First-principles data

[GGA-PBE] LiCoGa2 (Fm-3m): density = 6.72 g/cm³, cohesive energy = 3.26 eV/atom, states at Fermi level = 0.54 per eV per atom